Al2BeSe3Te in P1, No. 1 was studied in r²SCAN+rVV10, where its computed bandgap equals 2.26 eV.
As4Fe4Li3 in P4mm, No. 99 was studied in r2SCAN, where its bulk modulus K equals 47 GPa.
Na2BaMgI6 in P21 was studied in diffusion Monte Carlo on cohesion (with LDA's fixed nodes, against r²SCAN), where its DMC correction to E_coh equals 0.05 eV/atom.
GaO4Ru in Cmmm, No. 65 was studied in r2SCAN, where its theoretical density equals 6.24 g/cm3, its energy relative to competing phases equals 22 meV atom⁻¹ and its atomization energy per atom equals 4.87 eV/atom.